Calculated properties

Calculations on the initial uptake of tricarbonyl(trimethylenemethane)ruthenium after the inhibitor bis(dimethylamino)dimethylsilane (100 Pa; a layer with a one-molecule gap in each cell wherever it stays, which leaves SiOCH with none) on bare Pt(111) versus methylated amorphous SiO2 (a model of SiOCH), with 2.8 Si-CH3 and 1.4 OH per nm² (precursor at 10 Pa) with transition-state theory on r2SCAN+rVV10 (no better than guessing on published processes) (remark: this method missed its lab check on sticking probabilities; first steps on ideal surfaces, not a film's selectivity; one patch of a glass that a learned potential made; the limits are for a further step that takes 1 s or no time; the slab may have a lower form; this approach missed its lab check on selectivity; uptake on Pt(111) may be too high; uptake on SiOCH may be too low) yield a lower limit of log10 of the uptake rate on Pt(111) over that on SiOCH (250 °C) of 9.7, a lower limit of log10 of the uptake rate on Pt(111) over that on SiOCH (350 °C) of 8.9, a upper limit of log10 of the uptake rate on Pt(111) over that on SiOCH (250 °C) of 11.1 and a upper limit of log10 of the uptake rate on Pt(111) over that on SiOCH (350 °C) of 12.2.
Calculations on CF3 adsorbed on Ru(0001), with a quarter layer of O in hcp hollows (2×2) (coverage 0.99 per nm², intact) with r2SCAN+rVV10 (remark: not checked against measurements) yield an adsorption energy (negative if bound) of -2.28 eV.
Calculations on gaseous HfCl3(OEt) (name: trichloro(ethoxo)hafnium) with r2SCAN-D4//ωB97X-D3(BJ) (remark: not checked against measurements) yield a vertical ionization energy of 10.29 eV, an adiabatic ionization energy of 10.01 eV, an adiabatic electron affinity of 0.61 eV and an anion vertical detachment energy of 2.04 eV.
Calculations on the gas-phase dissociative ionization e⁻ + Ru(CO)4(NMe3) → Ru(CO)3(NMe3)⁺ + CO + 2 e⁻ with r2SCAN-D4//ωB97X-D3(BJ) (remark: not checked against measurements) yield a thermochemical threshold energy at 0 K of 8.17 eV.
Calculations on hydroxylated bixbyite Y<sub>2</sub>O<sub>3</sub>(111) (3.1 bridging OH per nm²) with adsorbed BF<sub>3</sub> (adsorbed without dissociation, 0.52/nm²) with rev-vdW-DF2//r2SCAN+rVV10 (remark: not checked against measurements) yield an adsorption energy (negative if bound) of -2.74 eV.
Calculations on the dissociation of adsorbed CH<sub>3</sub>CHCH<sub>3</sub> into adsorbed CH<sub>3</sub>CCH<sub>3</sub> and H on the Ni/Si-terminated NiSi(111) surface with rev-vdW-DF2 (remark: this method missed its lab check; the barrier may be too low, as DFT didn't follow the whole path) yield an activation barrier from the adsorbed reactant of 1.45 eV.
Calculations on the gas-phase reaction AlBr3(OH2) → AlBr3 + H2O with PBE0-D3(BJ) (remark: this method missed its lab check) yield a bond dissociation enthalpy at 298 K of 104.6 kJ/mol and a reaction entropy at 298 K and 1 bar of 128 J/(mol K).
Calculations on the reaction Zr* + 4 F* + 2 Hacac(g) → ZrF2(acac)2(g) + 2 HF(g) at the added Zr atom (originally bonded to 6 F) on β-ZrF4(100) with one added ZrF4 unit (1.54 nm² cell) with HSE06-D3(BJ)//r2SCAN+rVV10 (remark: r2SCAN+rVV10 missed its lab check on which materials etch) yield an overall reaction energy per atom removed of 1.21 eV.
With r2SCAN + Boltzmann transport, we obtain for B2 AuZn (space group Pm-3m) (remark: this method missed its lab check; the phonons aren't converged; the lattice has imaginary phonons at 295 K in one or more functionals) a phonon-limited resistivity at 295 K of 10.5 μΩ cm, a phonon-limited resistivity at 373 K of 13.3 μΩ cm and a phonon-limited resistivity at 673 K of 23.9 μΩ cm.
With DFT-r2SCAN, we obtain for an O atom (bonded to 1 Ga and 2 Zn; 3.70 Å from the defect) at an O vacancy (charge +2; the missing O was bonded to 1 In, 1 Ga and 2 Zn; nearest metals Zn at 2.4 Å, Zn at 2.4 Å, Ga at 2.6 Å, Zn at 3.3 Å and Ga at 3.4 Å) in amorphous multicomponent oxide with In, Ga and Zn cations in a mole ratio of 1:1:2 (remark: not checked against measurements; a learned potential made the glass; includes a lasting rearrangement of the glass; without the cell's charged background, about 0.2 eV higher per unit of positive charge; with the core hole its sign may differ) an initial-state O 1s binding-energy shift (relative to its element's mean in the defect-free film) of 0.04 eV and an initial-state O 1s binding-energy shift (relative to the same atom without the defect) of 0.12 eV.
With ωB97X-D3(BJ), we obtain for gaseous Ru(allyl)(CO)3⁺ (singlet, cation of: (allyl)tricarbonylruthenium) a zero-point energy of 2.661 eV.
Calculations on an In atom (bonded to 6 O; 3.20 Å from the defect) at interstitial H (charge -1; as H on metal; nearest metals Ga at 1.6 Å, In at 2.5 Å, In at 2.8 Å, In at 3.1 Å and Ga at 3.2 Å) in InGaZnO<sub>4</sub> with an amorphous structure with LAK on r2SCAN geometries (remark: such values missed their lab check, which had only other elements; a learned potential made the glass; usually not the lowest form at this charge) yield a quadrupole coupling C_Q of ¹¹⁵In of -136 MHz.